DFT results

1. In₂AlAs₂Sb (P-3m1), cell parameters taken from In₂AlP₂Sb: PBEsol N(E) within ~0.2 eV of E_F 0.423 states/eV per atom